crystal; space group; functional; result
ClO2GeF5; No. 20; DFT-HSE06; "theoretical Eg (direct) 3.98 eV; theoretical Eg (with SOC) 3.93 eV"
C9H12N8; No. 2; r2SCAN+rVV10; "average atomic basin volume of carbon from Bader analysis 7.6 Å3; average atomic basin volume of hydrogen from Bader analysis 4.7 Å3; average atomic basin volume of nitrogen from Bader analysis 16.7 Å3"
InRu2La2; No. 15; DFT-r2SCAN; "average atomic basin volume of lanthanum from Bader analysis 23.1 Å3; average atomic basin volume of ruthenium from Bader analysis 24.3 Å3; average atomic basin volume of indium from Bader analysis 24.4 Å3"
C8H12FN7O3; No. 2; r2SCAN+rVV10; mean atomic volume 9 A^3/atom
GaAgCa6; No. 139; DFT-r2SCAN; "free-carrier plasma energy without interband screening 3.55 eV; minimum principal-axis bare plasma energy ħω_p,min 3.43 eV; lowest-energy plasmon 9.84 eV; −Re(ε)/Im(ε) at a wavelength of 633 nm 1.9; solar absorptivity of the opaque material 29 %; T_lum (film thickness 10 nm) 61 %"
NiFrO2; No. 12; r2SCAN+U; electron effective mass at 2° from the normal to the ab plane 4.7 m_0
CdO; P63/mmc; DFT-r2SCAN; "single-crystal elastic constant C11 145 GPa; single-crystal elastic constant C12 122 GPa; single-crystal elastic constant C13 91.1 GPa; single-crystal elastic constant C33 183 GPa; single-crystal elastic constant C44 39.8 GPa"
KRbSiTeS2; No. 12; r2SCAN+rVV10; "hole mass 10° off the bc-plane normal 1.3 m_0; mh* (∥ b) 1.4 m_0; effective mass of holes at 10° to the c-axis 7.7 m_0"
Pd6AuSn; P4/mmm; DFT-r2SCAN; "CIELAB lightness L* 81; a* coordinate in CIELAB color space 0.00; CIELAB b* 4; chroma (C*ab) 4"
12R-FeLiRb2F6; -; DFT-HSE06; theoretical band gap 4.8 eV
CrLiGeTe3; No. 11; r2SCAN+rVV10; "me* along b 0.54 m_0; effective electron mass at 20° to the c direction 0.90 m_0; electron effective mass at 20° from the normal to the bc plane 5.3 m_0"
Sn6Ti10Sb; No. 162; DFT-r2SCAN; total magnetic moment per atom 0.0 μB/atom